reaction cyclo[C(C(C)(CH2))CHCC(C)CHCH]* → CH2C(C)C(CHC)CHCHCC* on Ru(10-11) by r²SCAN+rVV10//rev-vdW-DF2 (remark: not checked against measurements) → reaction energy E_rxn, non-interacting separate adsorbates -0.24 eV
reaction Mo(CH2CHCH2)(Cp)* → Mo(CH2CHCH2)* + (Cp)* on Mo(111) by RPBE//rev-vdW-DF2 (remark: this method puts whole depositions too far uphill) → reaction energy E_rxn, non-interacting separate adsorbates -0.64 eV